Simulation summary

ZrTi2CrN4 in R3m; SevenNet-0 (machine-learned potential); volume 10.2 Å³ per atom
Al4SnGeTe2 in I-4; PBEsol; volume 28.3 Å³ per atom
AlWMoNb3 in Cm; HSE12s; volume 16.7 Å³ per atom
Ru3Ni3Co2Ge2Si6 in P1; PBEsol; volume 12.0 Å³ per atom
Na2ScSbSe2S2 in P2/m; r2SCAN; volume 23.0 Å³ per atom
MgSrBa2Si2 in Pmc21; PBEsol; volume 30.6 Å³ per atom
CdSnSrSb2 in Cmc21; PET-OMat-S (machine-learned potential); volume 31.5 Å³ per atom
HgCu2SiS4 in I-42m; PET-OMAD-S (machine-learned potential); volume 18.7 Å³ per atom